At the r2SCAN on HSE06 geometries level, a titanium–lanthanum defect pair (Ti_Zr–La_Zr) in monoclinic O2Zr [No. 14] (charge 0, spin 1/2, about C1 symmetry, nucleus: Zr with 7 O at 2.01 to 2.35 Å, 2.16 Å from the atom with the most spin) (remark: a lower, rearranged state exists; the isotropic part lacks core polarization; in a test radical the isotropic part was over 25% off the all-electron value) shows an axial hyperfine parameter b of ⁹¹Zr (defined by A∥ = a + 2b) of -0.81 MHz.